Formula & Functional & Remark & Hirshfeld partial charge on Ti in the reaction product [e] & Hirshfeld partial charge on Si in the reaction product [e] \\
\hline
the gas-phase insertion TiI4 + SiCl2 → Ti(SiCl2I)I3 & ωB97X-D3(BJ) & a species has a lower, rearranged form & 0.17 & 0.15 \\